Simulation summary

| crystal | symmetry | method | result |
|---|---|---|---|
| RhFe3Zr4 | Pmmm | r²SCAN | magnetisation μ_0M 0.20 T; spin polarization at the Fermi level -17 % |
| SrMn2F6 | P-31m | r²SCAN+U | magnetisation μ_0M 0.85 T |
| Ce3PuN6 | P-1 | r²SCAN | magnetisation μ_0M 0.15 T |
| SrPdGaAl | R3m | r²SCAN | magnetisation μ_0M 0.084 T; spin polarization at the Fermi level 43 % |
| NpZnMg2O6 | R3 | r²SCAN+U | magnetisation μ_0M 0.10 T |
| Pt3NiTi | C2/m | r²SCAN | magnetisation μ_0M 0.13 T; spin polarization at the Fermi level -44 % |
| Ag5MnBr12 | C2/m | r²SCAN+rVV10 | magnetisation μ_0M 0.001 T; spin polarization at the Fermi level 71 % |
| K2BP2O8 | I-42d | r²SCAN | magnetisation μ_0M 0.061 T; spin polarization at the Fermi level -100 % |
| FeUB4 | Pbam | r²SCAN | magnetisation μ_0M 0.57 T; spin polarization at the Fermi level 60 % |
| Fe4Sb3 | C2/m | r²SCAN | magnetisation μ_0M 0.97 T; spin polarization at the Fermi level -19 % |
| BeLi2NaF6 | C2/c | r²SCAN | magnetisation μ_0M 0.096 T |
| Pu3CeTl4S8 | R-3m | r²SCAN+rVV10 | magnetisation μ_0M 0.43 T |